CoCp(CO)2 adsorbed on bare Ru(0001), molecular adsorption, coverage 0.99 nm⁻² / r2SCAN+rVV10 (remark: at best metastable, as a reacted form is lower in r2SCAN+rVV10) / sum of the net atomic Bader charges over the adsorbate: -0.98 e / adsorption-induced work function change: -0.89 eV
F adsorbed on Si(110):H, one H per top Si atom, 0.80 adsorbates per nm² / r2SCAN+rVV10 (remark: a bond of the surface opens) / sum of the net atomic Bader charges over the adsorbate: -0.88 e / adsorption-induced change in vacuum level, ΔE_vac: 0.32 eV / adsorbate spin magnetic moment from Hirshfeld partitioning (absolute value): 0.01 μB